Calculated properties

r2SCAN+rVV10 gives the etch step (*Ge)2(*GeH)Ge• + FNO(g) → (*Ge)2(*GeH)GeF + NO(g) (the dangling bond taking F from FNO) on (2×1)-reconstructed Ge(100) surface with each dimer atom capped by a single H (cell area 1.28 nm²) a new Ge-F bond length in the product of 1.77 angstrom.